With r²SCAN+rVV10, we obtain for Cu6 supported on Si(100)-2×1 saturated with OH and H (one of each per dimer, all OH on the same side of the row) (remark: this method missed its lab check; reactions weren't searched for, so a lower one may exist) an energy of a form that breaks surface bonds, relative to the lowest intact form of -1.90 eV.